Computed values

La2ScInO6 in P21/c
functional: MACE-MPA-0 (machine-learned potential)
shear modulus (VRH average): 67.17 GPa
VRH Young's modulus: 175.3 GPa

Li3PSeS3 in Cm
functional: PET-OMat-S+D3(BJ) (machine-learned potential)
shear modulus (VRH average): 13.01 GPa
VRH Young's modulus: 34.93 GPa
highest Γ-point phonon frequency of the simulation cell: 528.8 cm^-1
mixing enthalpy with respect to I-42m Li3PS4 and I-42m Li3PSe4: 2.138 meV atom⁻¹

Fe2Ni3 in Immm
functional: EAM (force field)
shear modulus (VRH average): 57.84 GPa
VRH Young's modulus: 153.3 GPa
ν (Hill average): 0.326
longitudinal sound velocity vl (polycrystalline): 5.124 km s⁻¹
polycrystalline shear wave velocity: 2.605 km s⁻¹
Debye characteristic temperature from elastic data: 388.3 K

ordered In0.4Al0.6As in R3m
functional: PET-OMat-S (machine-learned potential)
shear modulus (VRH average): 32.70 GPa
VRH Young's modulus: 82.55 GPa
elastic tensor component C11: 105.6 GPa
elastic tensor component C12: 35.58 GPa
elastic tensor component C13: 29.63 GPa
elastic tensor component C33: 119.7 GPa

HfZr3CN3 in Amm2
functional: PET-MAD-S 1.6 (machine-learned potential)
shear modulus (VRH average): 149.7 GPa
VRH Young's modulus: 364.8 GPa
highest Γ-point phonon frequency of the simulation cell: 580.2 cm^-1
mixing enthalpy with respect to Cmmm HfZr3N4 and Cmmm HfZr3C4: -49.37 meV atom⁻¹

Ge2SiN4 in Cc
functional: DFT (PBE)
shear modulus (VRH average): 113.5 GPa
VRH Young's modulus: 287.5 GPa

cubic CaTiO3 in Pm-3m
functional: MACE-MPA-0+D3(BJ) (machine-learned potential)
shear modulus (VRH average): 104.3 GPa
VRH Young's modulus: 263.8 GPa
elastic tensor component C11: 352.4 GPa
elastic tensor component C12: 103.7 GPa
elastic tensor component C44: 92.71 GPa
expt.: CaTiO3 (perovskite, Pnma): shear modulus = 104 GPa

AlInGa4As6 in C222
functional: PET-MAD-S 1.6 (machine-learned potential)
shear modulus (VRH average): 37.29 GPa
VRH Young's modulus: 93.30 GPa
highest Γ-point phonon frequency of the simulation cell: 358.3 cm^-1
mixing enthalpy with respect to I-4m2 InGa2As3 and I-4m2 AlGa2As3: 1.468 meV atom⁻¹
ν (Hill average): 0.251
theoretical Vickers hardness (Hv, empirical model): 5.631 GPa